NH3 on hydroxylated β-Ga2O3(010) (5.8 terminal and 5.8 bridging OH per nm²), molecular adsorption, coverage 0.73 nm⁻² / r²SCAN+rVV10 / minimum N-Ga distance between adsorbate N and surface Ga: 2.10 Å / closest H···O hydrogen-bonding contact, adsorbate N-H as donor: 2.19 Å / largest change in N-H bond length on adsorption: 0.011 Å
NH3 adsorbed on GaN(0001), with H on three in four of the top Ga atoms, molecular adsorption, coverage 0.95 nm⁻² / r²SCAN+rVV10 (remark: the slab has an unscreened polarization field) / minimum N-Ga distance between adsorbate N and surface Ga: 2.04 Å / largest change in N-H bond length on adsorption: 0.006 Å
aniline adsorbed on amorphous InGaZnO4 with 6.9 OH per nm², coverage 0.86 per nm², intact / r²SCAN+rVV10 (remark: one small patch, and a learned potential made the glass; the surface is metastable, as it has a lower form) / minimum N-Ga distance between adsorbate N and surface Ga: 2.27 Å / closest H···O hydrogen-bonding contact, adsorbate N-H as donor: 1.98 Å / largest change in C-N bond length on adsorption: 0.034 Å / largest change in N-H bond length on adsorption: 0.017 Å